Relaxed structures from a DFT study of the reaction O-H* + TaCl5 → O-TaCl4* + HCl (first ligand exchange) on hydroxylated monoclinic ZrO2(001), with 7.5 bridging OH per nm²

They can include metastable forms, forms that only their symmetry keeps from distorting, and reference structures, such as a clean host or a free molecule. Many lattices were held, and may come from another functional. Learned potentials proposed many of the starting structures, and made any amorphous part.

A slab (4 Cl, 15 H, 72 O, 1 Ta and 32 Zr atoms), relaxed in r2SCAN+rVV10 with the first 36 atoms held:
124
Lattice="10.2553 0 0 0 10.4642 0 0 0 27.5" pbc="T T F"
H 3.344 1.965 6.001
H 8.471 1.965 6.001
H 3.344 7.197 6
H 8.47 7.197 6.002
O 3.894 1.322 6.456
O 9.021 1.323 6.457
O 3.893 6.554 6.456
O 9.021 6.554 6.457
H 0.603 0.282 6.557
H 5.73 0.278 6.562
H 0.602 5.511 6.561
H 5.73 5.51 6.561
O 4.349 3.903 6.783
O 9.478 3.904 6.783
O 4.349 9.136 6.783
O 9.477 9.136 6.783
O 1.222 0.825 7.076
O 6.349 0.824 7.077
O 1.222 6.057 7.077
O 6.349 6.056 7.077
Zr 3.026 5.014 7.702
Zr 8.153 5.014 7.702
Zr 3.026 10.246 7.702
Zr 8.154 10.246 7.702
Zr 5.121 2.435 7.93
Zr 10.249 2.435 7.93
Zr 5.122 7.667 7.93
Zr 10.249 7.667 7.93
O 1.74 3.493 8.247
O 6.868 3.492 8.246
O 1.74 8.725 8.247
O 6.868 8.724 8.246
O 3.649 1.244 9.036
O 8.777 1.244 9.037
O 3.649 6.476 9.036
O 8.777 6.476 9.037
O 4.074 3.924 9.337
O 9.196 3.925 9.343
O 4.072 9.159 9.334
O 9.199 9.155 9.337
O 0.863 1.64 9.841
O 5.985 1.651 9.847
O 0.859 6.873 9.842
O 5.99 6.876 9.849
Zr 2.503 2.798 10.239
Zr 7.625 2.804 10.244
Zr 2.501 8.03 10.231
Zr 7.628 8.037 10.244
Zr 4.761 0.225 10.673
Zr 9.892 0.222 10.673
Zr 4.771 5.449 10.678
Zr 9.889 5.456 10.677
O 1.321 4.289 10.981
O 6.452 4.284 11.008
O 1.315 9.513 10.985
O 6.457 9.538 10.976
O 3.195 1.34 11.627
O 8.312 1.338 11.636
O 3.193 6.568 11.627
O 8.314 6.572 11.649
O 3.672 3.88 11.92
O 8.789 3.88 11.942
O 3.659 9.108 11.907
O 8.791 9.116 11.924
O 0.4 0.923 12.554
O 5.535 0.925 12.572
O 5.531 6.142 12.569
O 0.407 6.157 12.555
Zr 2.091 4.976 12.876
Zr 7.24 5.001 12.902
Zr 2.094 10.223 12.867
Zr 7.238 10.247 12.864
Zr 4.37 2.436 13.322
Zr 9.472 2.41 13.324
Zr 4.312 7.63 13.284
Zr 9.489 7.647 13.317
O 0.896 3.509 13.647
O 6.023 8.75 13.61
O 6.05 3.554 13.709
O 0.869 8.807 13.687
O 2.782 1.287 14.211
O 7.889 1.303 14.246
O 2.751 6.513 14.215
O 7.887 6.532 14.289
O 3.222 3.971 14.493
O 3.213 9.198 14.492
O 8.338 9.234 14.52
O 8.397 4.001 14.564
O 10.198 1.714 15.313
O 5.066 1.819 15.332
O 5.078 6.986 15.271
O 10.207 6.995 15.251
Zr 6.774 8.068 15.489
Zr 1.73 2.753 15.585
Zr 6.86 2.789 15.647
Zr 1.721 8.022 15.633
Zr 3.794 0.238 15.841
Zr 8.927 0.21 15.899
Zr 3.793 5.443 15.864
Zr 8.989 5.474 15.921
O 5.687 9.767 16.216
O 0.559 4.426 16.252
O 5.603 4.414 16.456
O 0.48 9.635 16.457
H 6.291 10.394 16.682
O 7.529 1.247 16.799
O 2.48 1.341 16.787
O 2.538 6.606 16.779
H 6.206 5.012 16.934
O 7.443 6.565 16.87
H 1.071 4.846 16.965
H 1.083 10.128 17.043
O 2.902 3.907 17.073
O 8.112 3.907 17.069
O 8.024 8.96 17.131
O 2.969 9.166 17.068
H 3.404 3.288 17.612
H 3.477 8.554 17.614
H 7.936 3.979 18.019
Cl 10.044 6.622 18.237
Ta 7.837 7.667 18.511
Cl 5.604 8.238 18.922
Cl 7.347 5.658 19.754
Cl 8.785 8.968 20.16

A slab (4 Cl, 15 H, 72 O, 1 Ta and 32 Zr atoms), relaxed in r2SCAN+rVV10 with the first 36 atoms held:
124
Lattice="10.2553 0 0 0 10.4642 0 0 0 27.5" pbc="T T F"
H 3.344 1.965 6.001
H 8.471 1.965 6.001
H 3.344 7.197 6
H 8.47 7.197 6.002
O 3.894 1.322 6.456
O 9.021 1.323 6.457
O 3.894 6.554 6.456
O 9.021 6.554 6.456
H 0.603 0.282 6.557
H 5.73 0.278 6.562
H 0.602 5.511 6.561
H 5.73 5.51 6.561
O 4.349 3.903 6.783
O 9.478 3.904 6.783
O 4.349 9.136 6.783
O 9.477 9.136 6.783
O 1.222 0.825 7.076
O 6.349 0.824 7.078
O 1.222 6.057 7.077
O 6.349 6.056 7.077
Zr 3.026 5.014 7.702
Zr 8.153 5.014 7.702
Zr 3.026 10.246 7.702
Zr 8.154 10.246 7.702
Zr 5.121 2.435 7.93
Zr 10.249 2.435 7.93
Zr 5.122 7.667 7.93
Zr 10.249 7.667 7.93
O 1.74 3.493 8.247
O 6.868 3.492 8.246
O 1.74 8.725 8.247
O 6.868 8.724 8.246
O 3.649 1.244 9.036
O 8.777 1.244 9.037
O 3.649 6.476 9.036
O 8.777 6.476 9.036
O 4.072 3.927 9.334
O 9.198 3.923 9.338
O 4.074 9.156 9.337
O 9.196 9.157 9.342
O 0.86 1.64 9.842
O 5.989 1.645 9.849
O 0.862 6.873 9.841
O 5.985 6.883 9.847
Zr 2.501 2.798 10.231
Zr 7.627 2.804 10.244
Zr 2.503 8.03 10.24
Zr 7.625 8.036 10.243
Zr 4.771 0.217 10.678
Zr 9.889 0.223 10.677
Zr 4.76 5.457 10.674
Zr 9.891 5.455 10.673
O 1.314 4.28 10.986
O 6.457 4.306 10.976
O 1.321 9.522 10.981
O 6.452 9.516 11.007
O 3.193 1.336 11.627
O 8.314 1.34 11.649
O 3.194 6.572 11.627
O 8.312 6.571 11.636
O 3.659 3.876 11.908
O 8.79 3.884 11.925
O 3.672 9.112 11.921
O 8.79 9.112 11.941
O 0.407 0.925 12.555
O 5.532 0.91 12.568
O 0.4 6.154 12.554
O 5.534 6.157 12.572
Zr 2.093 4.991 12.867
Zr 7.237 5.015 12.865
Zr 2.09 10.207 12.876
Zr 7.24 10.233 12.902
Zr 4.312 2.397 13.284
Zr 9.489 2.416 13.317
Zr 9.472 7.642 13.324
Zr 4.371 7.669 13.322
O 6.022 3.517 13.611
O 0.896 8.741 13.648
O 0.868 3.576 13.689
O 6.05 8.786 13.708
O 2.75 1.28 14.216
O 2.782 6.519 14.212
O 7.889 6.535 14.246
O 7.887 1.3 14.287
O 3.213 3.966 14.492
O 8.337 4.001 14.523
O 3.221 9.202 14.494
O 8.398 9.233 14.564
O 5.076 1.754 15.271
O 10.206 1.764 15.251
O 10.199 6.944 15.313
O 5.068 7.05 15.331
Zr 6.773 2.835 15.489
Zr 1.72 2.79 15.633
Zr 1.73 7.984 15.586
Zr 6.861 8.022 15.647
Zr 3.795 5.471 15.841
Zr 3.79 0.211 15.865
Zr 8.989 0.242 15.92
Zr 8.928 5.441 15.901
O 5.688 4.534 16.217
O 0.558 9.658 16.25
O 0.479 4.401 16.46
O 5.601 9.645 16.455
H 6.292 5.161 16.682
O 2.535 1.374 16.779
O 7.529 6.478 16.799
O 2.482 6.574 16.788
O 7.442 1.332 16.868
H 6.202 10.245 16.933
H 1.083 4.89 17.049
H 1.071 10.08 16.962
O 8.024 3.726 17.137
O 2.969 3.935 17.068
O 2.899 9.139 17.074
O 8.109 9.139 17.067
H 3.477 3.326 17.617
H 3.397 8.523 17.62
H 7.922 9.223 18.015
Cl 10.037 1.378 18.238
Ta 7.834 2.431 18.513
Cl 5.605 3.014 18.927
Cl 7.325 0.413 19.738
Cl 8.787 3.705 20.178

A slab (4 Cl, 15 H, 72 O, 1 Ta and 32 Zr atoms), relaxed in r2SCAN+rVV10 with the first 36 atoms held:
124
Lattice="10.2553 0 0 0 10.4642 0 0 0 27.5" pbc="T T F"
H 3.344 1.965 6.001
H 8.471 1.965 6.001
H 3.344 7.197 6
H 8.47 7.197 6.002
O 3.894 1.322 6.456
O 9.021 1.323 6.457
O 3.893 6.554 6.456
O 9.021 6.554 6.457
H 0.603 0.282 6.557
H 5.73 0.278 6.562
H 0.602 5.511 6.561
H 5.73 5.51 6.561
O 4.349 3.903 6.783
O 9.478 3.904 6.783
O 4.349 9.136 6.783
O 9.477 9.136 6.783
O 1.222 0.825 7.076
O 6.349 0.824 7.077
O 1.222 6.057 7.077
O 6.349 6.056 7.077
Zr 3.026 5.014 7.702
Zr 8.153 5.014 7.702
Zr 3.026 10.246 7.702
Zr 8.154 10.246 7.702
Zr 5.121 2.435 7.93
Zr 10.249 2.435 7.93
Zr 5.122 7.667 7.93
Zr 10.249 7.667 7.93
O 1.74 3.493 8.247
O 6.868 3.492 8.246
O 1.74 8.725 8.247
O 6.868 8.724 8.246
O 3.649 1.244 9.036
O 8.777 1.244 9.037
O 3.649 6.476 9.036
O 8.777 6.476 9.037
O 4.069 3.926 9.345
O 9.201 3.926 9.336
O 4.071 9.157 9.337
O 9.199 9.157 9.337
O 0.86 1.644 9.847
O 5.989 1.643 9.843
O 0.86 6.876 9.846
O 5.985 6.877 9.849
Zr 2.498 2.803 10.245
Zr 7.628 2.803 10.237
Zr 2.5 8.033 10.239
Zr 7.63 8.029 10.239
Zr 4.763 0.225 10.673
Zr 9.89 0.22 10.674
Zr 4.76 5.458 10.68
Zr 9.896 5.454 10.678
O 1.327 4.293 10.997
O 6.449 4.297 10.983
O 1.319 9.518 10.994
O 6.444 9.514 10.991
O 3.19 1.34 11.631
O 8.319 1.339 11.625
O 3.189 6.574 11.631
O 8.322 6.569 11.633
O 3.664 3.885 11.945
O 8.795 3.88 11.912
O 3.663 9.115 11.921
O 8.79 9.109 11.921
O 0.402 0.921 12.565
O 5.528 0.919 12.559
O 0.408 6.152 12.576
O 5.525 6.156 12.581
Zr 2.11 5.001 12.894
Zr 7.221 4.989 12.875
Zr 2.099 10.233 12.878
Zr 7.223 10.222 12.872
Zr 4.352 2.413 13.319
Zr 9.479 2.426 13.294
Zr 9.468 7.647 13.316
Zr 4.351 7.672 13.311
O 6.034 3.514 13.645
O 0.911 3.532 13.666
O 0.878 8.786 13.687
O 6.011 8.79 13.694
O 2.763 1.308 14.229
O 7.912 1.287 14.212
O 2.789 6.543 14.228
O 7.881 6.522 14.229
O 8.359 3.977 14.49
O 3.214 9.238 14.507
O 8.343 9.208 14.506
O 3.23 3.999 14.578
O 5.089 1.738 15.298
O 10.206 1.779 15.31
O 10.182 7.006 15.319
O 5.051 7.045 15.355
Zr 1.694 2.781 15.603
Zr 6.868 2.757 15.582
Zr 1.698 8.028 15.603
Zr 6.853 8.026 15.631
Zr 3.804 0.229 15.882
Zr 8.948 0.213 15.856
Zr 3.825 5.511 15.894
Zr 8.919 5.45 15.862
O 5.689 4.428 16.261
O 0.532 4.455 16.394
O 0.517 9.677 16.429
O 5.639 9.664 16.441
H 1.155 5.16 16.706
O 2.325 6.489 16.748
O 2.401 1.303 16.769
O 7.622 1.312 16.781
O 7.606 6.569 16.798
H 6.243 4.94 16.878
H 6.256 10.239 16.932
H 1.142 10.275 16.888
O 8.078 3.884 17.07
O 2.964 9.092 17.07
O 8.094 9.135 17.087
O 3.038 3.87 17.191
H 8.585 3.251 17.589
H 3.489 8.482 17.598
H 8.618 8.484 17.565
Cl 4.902 1.835 18.734
Cl 4.535 5.732 18.747
Ta 3.484 3.598 18.959
Cl 1.34 3.014 19.483
Cl 3.928 3.929 21.238
